| crystal | symmetry | system | method | remark | result | experiment |
|---|---|---|---|---|---|---|
| KRbCrH₅ | Pmmm | - | r²SCAN+SOC | not the ground state | net spin moment 0.4 μB per atom | - |
| fluorite-type AuIn₂ | - | - | PET-OMAD-S (machine-learned potential) | - | polycrystalline P-wave velocity 2.946 km/s; polycrystalline transverse sound velocity 1.226 km/s; Debye temperature (elastic) 144.6 K | Debye temperature = 187 K (CaF2 type, calorimetric, from 1.4-4.2 K heat capacity, low-temperature calorimetry) |
| RbVN₂ | Fd-3m | - | RPA@r²SCAN | - | formation energy from the elements -0.7 eV per atom | - |
| ordered Mg₀.₂₅Zn₀.₇₅GeAs₂ | P1 | in the MgZn₃Si₄As₈ lattice | DFT (r2SCAN) | without LO-TO splitting | ω_max(Γ) 338 cm⁻¹ | - |
| NaLiCdO2 | C2/m | +2.25% biaxial strain in the (001) plane | hybrid DFT (HSE06) | - | calculated band gap 2.4 eV | - |
| LaCuGa₆ | P4/mmm | - | PET-OMAD-S (machine-learned potential) | - | frequency of the lowest Γ-point optical mode (negative values denote imaginary frequencies) 27.21 cm⁻¹ | - |
| ordered Mg₀.₅Hg₀.₅Te | P3m1 | - | PET-OMAD-S (machine-learned potential) | - | modulus of rigidity (Hill average) 10.70 GPa; Young's modulus (Voigt–Reuss–Hill average) 29.32 GPa; elastic constant C11 53.79 GPa; elastic constant C12 34.17 GPa; elastic constant C13 25.36 GPa; elastic constant C33 60.83 GPa | - |
| ZrPdAuSn | F-43m | - | DFT (r2SCAN) | - | formation energy from the elements -0.6 eV per atom | - |